Computed values

KAg₂SbO₄ (P4₁22, #91) was studied in DFT (r2SCAN), where its compression modulus equals 82 GPa.
GaWO₄F (C2/c, #15) was studied in derived from the study of a defect (r2SCAN, against HSE06's band edges), and from the study of self-trapping (r2SCAN, with the carrier's self-interaction removed), where its energy cost of replacing a hole with a proton equals -2.12 eV.
A neutral vacancy on the O sublattice (V_O) in TaO(AsO₄) (P4₁2₁2, #92) was studied in DFT (r2SCAN), where its net magnetic moment of the vacancy supercell relative to the pristine supercell equals 0.00 μB.
BaPdAs (P63/mmc) was studied in DFT (r2SCAN), where its density equals 6.73 g/cm3, its E_compound − E_competing phases equals -44 meV/atom, its energy of cohesion equals 4.07 eV/atom and its density of states at the Fermi level equals 0.61 per eV per atom.
TiNb₂Se₆ (P-3m1, #164) was studied in RPBE (remark: on (0001)), where its potential of zero charge (RPBE) equals 0.79 V and its Cdl (RPBE) equals 11.8 μF/cm².
Sc₃Hf₂B₄N₃ (P6₃/mmc, #194) was studied in DFT (r2SCAN), where its volume equals 10.7 Å3/atom.
Within DFT (r2SCAN), the (1 0 -1) facet of Y₄Mg₃Si₂ (P2/m, #10) is found to have a surface energy σ of 0.93 J/m².
Within DFT (r2SCAN), Lu₆Os₆Ga₁₇ (Fm-3m, #225) is found to have a net magnetic moment μ of 0.00 μB/atom.